Simulation summary

RPA@r2SCAN predicts that KLiZnSe2 [I-4m2] has a formation energy from the elements of -1.3 eV per atom.
r2SCAN predicts that Y2Pt3PdGa2 [P3m1] has a phonon-induced electrical resistivity parallel to the basal plane at 300 K of 18.30 μΩ-cm, a ρc (phonon-limited, 300 K) of 36.23 μΩ-cm, a total EPC strength λ of 0.401 and an electron mean free path at 300 K of 6.895 nm.
r2SCAN gives Hf3ZrNb2N6 [P-6m2] a phonon-induced electrical resistivity parallel to the basal plane at 300 K of 94.01 μΩ-cm, a ρc (phonon-limited, 300 K) of 31.60 μΩ-cm, a total EPC strength λ of 0.604 and an electron mean free path at 300 K of 3.079 nm.
SOGGA gives MgBe2ZnS4 [P-42m] (+2% biaxial strain in the (001) plane, other dimensions held) a min. optical phonon freq. at Γ (imag. as negative) of 110.8 cm⁻¹.
PBEsol gives AlB2-type CrB2 [P6/mmm] (+1.5% shear strain between [1-100] and [11-20]) a min. optical phonon freq. at Γ (imag. as negative) of 420.0 cm⁻¹.
r2SCAN predicts that BaSrB2S5 [P1] has a lattice constant a of 5.663 angstrom, a cell parameter along the b axis of 6.335 angstrom, a c of 7.955 angstrom, a D_calc of 2.794 g/cm³ and an average nearest-neighbor distance ⟨dNN⟩ of 2.077 angstrom.
HSE06 gives dicobalt silicide [Fm-3m] ((001) biaxial strain, ε∥ = +2%, ε⊥ = 0) a min. optical phonon freq. at Γ (imag. as negative) of 260.8 cm⁻¹.
PBEsol gives SiC [P42/mnm] a calculated direct band gap of 2.725 eV. When SiC (cubic, F-43m) is measured, the smallest direct gap is 6.0 eV (300 K).